Calculated properties

At the DFT-PBE level, GeSi3O8 in C2 (-2.25% biaxial strain in the (001) plane) shows an orientationally averaged effective hole mass (harmonic average) of 2.442 m_e, an E_strain of 3.535 meV/atom and a half-trace of the in-plane stress tensor (compression negative) of -1.318 GPa.
According to DFT-PBE, TaVS5 in No. 25 (remark: doubtful) has a V/N of 21.4 A^3/atom.
According to PBE+D3(BJ), TaWS2Se2 in No. 187 has a N(E) within ~0.2 eV of E_F of 0.437 states/eV per atom.
According to DFT (LDA), SbAl2PAs2 in No. 8 has a V/N of 23.5 A^3/atom.